Computed values

## Ti3In (space group Pm-3m)
r²SCAN results
atomic volume: 17.9 A^3/atom